Computed values

MoTlOI₄ (P1) was studied in PBEsol+SOC (remark: not the ground state; doubtful: the moment doesn't fit the electron count, so bands are partly filled on this k-mesh), where its largest local magnetic moment (spin contribution) equals 0.663 μB and its maximum magnitude of the site-projected orbital moment equals 0.053 μB.
MgPb₃S₃Se (Cm) was studied in HSE, where its theoretical E_g (direct) equals 1.757 eV.
Within r2SCAN+SOC, a neutral Sr vacancy defect in Sr₂AgBi (Fm3̄m) (vs. pure elements, 32 atoms/cell) (remark: doubtful: it includes the strain energy of another functional's geometry) is found to have a formation enthalpy of 2.01 eV.
Within BEEF-vdW, the (11-20) surface of Ba2AuO2I (R-3m) (8.7 Å film) is found to have an ionization energy of 4.14 eV.
Si substituting for C (next to 3 Hf and 3 Zr) in Hf3ZrC2N2 (R3m) (1 in 8) was studied in HSE, where its energy of substitution equals 4.15 eV.
Within r²SCAN, a neutral Hf-on-Al antisite in HfFe₄Al (F4̄3m) (vs. pure elements, 24 atoms/cell) (remark: doubtful) is found to have a formation enthalpy of -0.38 eV.
V₂NAs(112̄0) surface (P6₃/mmc) (7.6 Å thick) was studied in DFT-LDA (remark: doubtful: it includes the strain energy of another functional's geometry), where its surface energy γ equals 2.09 J m⁻².
An As-on-Ge substitution in L12 Ni₃Ge (Pm3̄m) (x_As = 12.5%) was studied in HSE03 (remark: doubtful: the average over energy may be far from the value at the Fermi level itself, and can even change the other way), where its DOS near E_F (about ±0.4 eV) equals 0.419 states/eV per atom.
Se substituting for N (site 1 of 2) in Mg3N2 (Ia-3) (1 in 16) was studied in r²SCAN (remark: doubtful), where its energy of substitution equals 1.92 eV.
InAl₂NP₂(100) surface (I4̄m2) (3.7 Å thick) was studied in r2SCAN+SOC, where its surface energy γ equals 0.68 J m⁻².
Within r2SCAN+rVV10, Pd₆NiIn₅(001) surface (Immm) (19.4 Å thick) is found to have a surface energy γ of 1.11 J m⁻².
In₃GaAl₂As₂P₄ (Cm) was studied in GW (G0W0@r2SCAN), where its theoretical energy band gap equals 2.04 eV.
Within r2SCAN+SOC, a Hf-on-Al substitution in AlB₂ (P6/mmm) (1/18 substitution) is found to have a DOS near E_F (about ±0.4 eV) of 0.104 states/eV per atom.
Ca₃Ga₄Si₂(110) surface (C2/m) (7.8 Å thick) was studied in rMS-RPBEl, where its DOS near E_F (about ±0.2 eV) equals 0.481 states/eV per atom.
Within GGA-PBEsol, Sc₂In₂Al₃N₇ (R3̄m) is found to have a formation energy per atom of -1.03 eV per atom.
CdCo₂F₆(101̄0) surface (P3̄1m) (4.5 Å thick) was studied in MACE-MPA-0 (machine-learned potential), where its surface energy γ equals 0.69 J m⁻².
Cu₂GeSeS₂ (Cc) was studied in r²SCAN, where its average distance between Se and its 4 nearest neighbours equals 2.393 Å and its average distance between S and its 4 nearest neighbours equals 2.292 Å.
Within r²SCAN, a P-on-N substitution in Ti₄AlCN₂ (P6₃/mmc) (x_P = 8.33%) is found to have a DOS near E_F (about ±0.4 eV) of 0.389 states/eV per atom.
Within PET-OMAD-S (machine-learned potential), CdIn₄As₄Se(112̄0) surface (R3m) (8.6 Å thick) is found to have a surface energy γ of 0.48 J m⁻².
Cs2TiBr5I (I4mm) was studied in PET-MAD-S 1.6 (machine-learned potential), where its stiffness matrix element C44 equals 7.76 GPa, its Voigt-Reuss-Hill Poisson ratio ν_VRH equals 0.308, its polycrystalline longitudinal sound velocity equals 2.049 km s⁻¹, its isotropic aggregate V_S equals 1.079 km s⁻¹ and its θ_D from elastic constants equals 108.4 K.
Within HSE, a (101) film of CaLa2O2 (about 12 Å thick (on the ordered crystal's own axes)) (remark: doubtful: this k-mesh is coarse for a metal) is found to have an electron work function of 2.02 eV.
A neutral Rb vacancy in RbCd4P2As (R-3m) (32-atom cell, from the pure elements) was studied in BEEF-vdW (remark: doubtful: it includes the strain energy of another functional's geometry), where its formation enthalpy equals 1.91 eV.
Within PET-OMAD-S (machine-learned potential), Pt₇ZnCu (P312) is found to have a formation energy per atom of -0.19 eV per atom.
Within r2SCAN+SOC, Nb₅Mo₄Al(110) surface (P4/mmm) (4.6 Å thick) (remark: doubtful: it includes the strain energy of another functional's geometry) is found to have a surface energy γ of 2.51 J m⁻².
A neutral H vacancy (site 1 of 4) in Cs2NH5 (Cm) (32-atom cell) was studied in GGA-PBEsol, where its theoretical width of the largest electronic gap close to E_F equals 2.104 eV and its theoretical energy separation between the highest filled and lowest empty states equals 0.515 eV.
W₆Co₃NiAl₆ (P6̄) was studied in SOGGA (remark: doubtful: it includes the strain energy of another functional's geometry), where its formation energy per atom equals 0.03 eV per atom.
Co₂Pt₂Cu₃(100) surface (C2/m) (10.2 Å thick) was studied in HSE, where its theoretical energy band gap equals 0.00 eV.
Within r²SCAN, Ag₄Au₄Sn (Imm2) is found to have a DOS near E_F (about ±0.4 eV) of 0.268 states/eV per atom and a mixing energy relative to Au₈Sn and Ag₈Sn in the I4/mmm structure of -56.65 meV atom⁻¹.
ordered Ga₀.₄Al₀.₆P₀.₂Sb₀.₆As₀.₂ (C2) was studied in HSE, where its theoretical energy band gap equals 1.23 eV.
Within GW (G0W0@r2SCAN), MgMoF₅ (C2/c) (remark: not the ground state) is found to have a theoretical width of the largest electronic gap close to E_F of 5.256 eV and a theoretical energy separation between the highest filled and lowest empty states of 5.256 eV.
Within r2SCAN+D3(BJ), SrCaAg(001) surface (C2/m) (14.5 Å thick) is found to have a DOS near E_F (about ±0.2 eV) of 0.807 states/eV per atom.
Within GGA-PBEsol, CaAu₂Al(100) surface (Pnma) (3.7 Å thick) is found to have a surface energy γ of 1.08 J m⁻².